Calculated properties

Cu2CoLa2 [Cmcm, no. 63]
functional: PBEsol
density ρ: 7.60 g/cm3
signed distance to the hull of all other phases (positive above): 48 meV atom⁻¹
electronic density of states at the Fermi level N(EF): 0.66 per eV per atom

(02-21) Cu3Co4Hf4Mg3Sb7 surface [R3, no. 146], spin polarization neglected
functional: r²SCAN
remark: may be polar
surface energy: 1.46 J/m²

Be13C5N2 [P4/mmm]
functional: r²SCAN
calculated band gap Eg: 1.98 eV

Hf12CsGe12Sb8Te4 [Fmmm, no. 69]
functional: r2SCAN+rVV10
density ρ: 8.53 g/cm3
signed distance to the hull of all other phases (positive above): 32 meV atom⁻¹
cohesive energy (E_coh): 5.01 eV per atom
electronic density of states at the Fermi level N(EF): 0.24 per eV per atom